First-principles data

According to PBEsol ΔSCF on r2SCAN+rVV10 geometries, a Mo atom (in C5MoO5; bonded to 5 C, and to 4 Cu of the surface) of reacted Mo(CO)6 (split into C5MoO5 (on Cu) and CO (on Cu)) on uncovered (100) face of copper (adsorption density 0.99 nm⁻²) (remark: not checked against measurements; other products may be lower; less sure for a transition metal in a compound) has a core-level Mo 3d5/2 binding-energy shift (relative to Mo bonded to 6 C in gaseous hexacarbonylmolybdenum, after adding the adsorbate-free surface's work function) of -2.19 eV.
According to HSE06 ΔSCF on r2SCAN+rVV10 geometries, a Mo atom (bonded to 2 O and 2 Cl, and to O of the surface) of intact adsorbed MoO2Cl2 on aminated m-HfO₂(001) surface with bridging NH₂ and bridging OH coverages of 3.8 and 3.8 nm⁻², respectively (adsorption density 0.95 nm⁻²) (remark: not checked against measurements; the surface is metastable, as it has a lower form; less sure, as electrons probably drifted into a level that the hole pulls down; less sure for a transition metal in a compound) has a core-level Mo 3d5/2 binding-energy shift (relative to Mo bonded to 2 O and 2 Cl in gaseous MoO2Cl2) of -2.65 eV.
At the HSE06 ΔSCF on r2SCAN+rVV10 geometries level, a Mo atom (bonded to 5 Cl) of intact adsorbed MoCl5 on bare Si(100), with buckled dimers (p(2×2)) (coverage 0.85 per nm²) (remark: not checked against measurements; may be in another magnetic state; at best metastable, as a reacted form is lower; less sure, as electrons probably drifted into a level that the hole pulls down; about the mean of a spin-split line; less sure for a transition metal in a compound) shows a core-level Mo 3d5/2 binding-energy shift (relative to Mo bonded to 6 C in gaseous hexacarbonylmolybdenum) of -0.68 eV.
According to PBEsol ΔSCF on r2SCAN+rVV10 geometries, a Mo atom (bonded to 4 Ta of the surface) of reacted MoCl5 (split into Mo (on Ta) and 5 × Cl (on Ta)) on bare Ta(110) (coverage 0.81 per nm²) (remark: not checked against measurements; other products may be lower; less sure for a transition metal in a compound) has a core-level Mo 3d5/2 binding-energy shift (relative to Mo bonded to 6 C in gaseous hexacarbonylmolybdenum, after adding the adsorbate-free surface's work function) of -3.16 eV.
According to r2SCAN ΔSCF on r2SCAN+rVV10 geometries, a Mo atom (in C5MoO5; bonded to 5 C, and to N and Si of the surface) of reacted Mo(CO)6 (split into C5MoO5 (on N and Si) and CO (on N and Si)) on bare (0001) β-Si₃N₄ (adsorption density 0.67 nm⁻²) (remark: not checked against measurements; the surface is metastable, as it has a lower form; other products may be lower; less sure for a transition metal in a compound) has a core-level Mo 3d5/2 binding-energy shift (relative to Mo bonded to 6 C in gaseous hexacarbonylmolybdenum) of -0.87 eV, an initial-state part of the Mo 3d5/2 shift (relative to Mo bonded to 6 C in gaseous hexacarbonylmolybdenum) of 0.48 eV and a final-state (screening) part of the Mo 3d5/2 shift (relative to Mo bonded to 6 C in gaseous hexacarbonylmolybdenum) of -1.35 eV.
At the PBEsol ΔSCF on r2SCAN+rVV10 geometries level, a Mo atom (in ClMoO2; bonded to 2 O and Cl, and to Co of the surface) of the adsorbed product of the step MoO2Cl2 → MoO2Cl* + Cl* on uncovered (0001) face of cobalt (adsorption density 1.19 nm⁻²) (remark: not checked against measurements; the product may have lower forms; less sure for a transition metal in a compound) shows a core-level Mo 3d5/2 binding-energy shift (relative to Mo bonded to 2 O and 2 Cl in gaseous MoO2Cl2, after adding the adsorbate-free surface's work function) of -4.81 eV.
At the RPBE ΔSCF on r2SCAN+rVV10 geometries level, a Mo atom (in Cl4Mo; bonded to 4 Cl, and to 2 Au of the surface) of the adsorbed product of the step MoCl5 → MoCl4* + Cl* on uncovered (111) face of gold (adsorption density 0.86 nm⁻²) (remark: not checked against measurements; the real surface's full reconstruction is left out; the product may have lower forms; about the mean of a spin-split line; less sure for a transition metal in a compound) shows a core-level Mo 3d5/2 binding-energy shift (relative to Mo bonded to 6 C in gaseous hexacarbonylmolybdenum, after adding the adsorbate-free surface's work function) of -1.27 eV.
According to r2SCAN ΔSCF on r2SCAN+rVV10 geometries, a Mo atom (in ClMo; bonded to Cl, and to 3 Ta of the surface) of reacted MoO2Cl2 (split into ClMo (on Ta), 2 × O (on Ta) and Cl (on Ta)) on bare θ-TaN(0001), ending in Ta (adsorption density 1.12 nm⁻²) (remark: not checked against measurements; the surface is metastable, as it has a lower form; other products may be lower; less sure for a transition metal in a compound) has a core-level Mo 3d5/2 binding-energy shift (relative to Mo bonded to 2 O and 2 Cl in gaseous MoO2Cl2, after adding the adsorbate-free surface's work function) of -7.41 eV, an initial-state part of the Mo 3d5/2 shift (relative to Mo bonded to 2 O and 2 Cl in gaseous MoO2Cl2, after adding the adsorbate-free surface's work function) of -3.43 eV and a final-state (screening) part of the Mo 3d5/2 shift (relative to Mo bonded to 2 O and 2 Cl in gaseous MoO2Cl2, after adding the adsorbate-free surface's work function) of -3.98 eV.
According to r2SCAN ΔSCF on r2SCAN+rVV10 geometries, a Mo atom (bonded to 6 C, and to 4 Mo of the surface) of intact adsorbed Mo(C6H6)2 on uncovered (110) face of molybdenum (adsorption density 0.89 nm⁻²) (remark: not checked against measurements; partly dissociated, with a bond stretched by over 18%; less sure for a transition metal in a compound) has a core-level Mo 3d5/2 binding-energy shift (relative to Mo bonded to 12 C in gaseous Mo(C6H6)2, after adding the adsorbate-free surface's work function) of -0.27 eV, an initial-state part of the Mo 3d5/2 shift (relative to Mo bonded to 12 C in gaseous Mo(C6H6)2, after adding the adsorbate-free surface's work function) of 2.50 eV and a final-state (screening) part of the Mo 3d5/2 shift (relative to Mo bonded to 12 C in gaseous Mo(C6H6)2, after adding the adsorbate-free surface's work function) of -2.77 eV.
According to r2SCAN ΔSCF on r2SCAN+rVV10 geometries, a Mo atom (bonded to 6 F, and to N of the surface) of intact adsorbed MoF6 on clean GaN(101̄0) (adsorption density 1.01 nm⁻²) (remark: not checked against measurements; less sure, as electrons probably drifted into a level that the hole pulls down; less sure for a transition metal in a compound) has a core-level Mo 3d5/2 binding-energy shift (relative to Mo bonded to 6 F in gaseous MoF6) of -5.70 eV and a final-state (screening) part of the Mo 3d5/2 shift (relative to Mo bonded to 6 F in gaseous MoF6) of -3.61 eV.
At the r2SCAN ΔSCF on r2SCAN+rVV10 geometries level, a Mo atom (bonded to 6 C) of intact adsorbed Mo(CO)6 on bare anatase TiO2(101) (coverage 0.86 per nm²) (remark: not checked against measurements; less sure for a transition metal in a compound) shows a core-level Mo 3d5/2 binding-energy shift (relative to Mo bonded to 6 C in gaseous hexacarbonylmolybdenum) of -0.23 eV, an initial-state part of the Mo 3d5/2 shift (relative to Mo bonded to 6 C in gaseous hexacarbonylmolybdenum) of 0.74 eV and a final-state (screening) part of the Mo 3d5/2 shift (relative to Mo bonded to 6 C in gaseous hexacarbonylmolybdenum) of -0.97 eV.
According to PBEsol ΔSCF on r2SCAN+rVV10 geometries, a Mo atom (in F5Mo; bonded to 5 F, and to O of the surface) of reacted MoF6 (split into F5MoO (with O from the slab, on In) and F (on In)) on bare bixbyite In2O3(111) (coverage 0.56 per nm²) (remark: not checked against measurements; other products may be lower; less sure, as electrons probably drifted into a level that the hole pulls down; less sure for a transition metal in a compound) has a core-level Mo 3d5/2 binding-energy shift (relative to Mo bonded to 6 F in gaseous MoF6) of -4.46 eV.
At the PBEsol ΔSCF on r2SCAN+rVV10 geometries level, a Mo atom (bonded to 4 N, and to Ru of the surface) of intact adsorbed Mo(NtBu)2(NMe2)2 on uncovered (0001) face of ruthenium (adsorption density 0.63 nm⁻²) (remark: not checked against measurements; partly dissociated, with a bond stretched by over 18%; less sure for a transition metal in a compound) shows a core-level Mo 3d5/2 binding-energy shift (relative to Mo bonded to 4 N in gaseous Mo(NtBu)2(NMe2)2, after adding the adsorbate-free surface's work function) of -0.99 eV.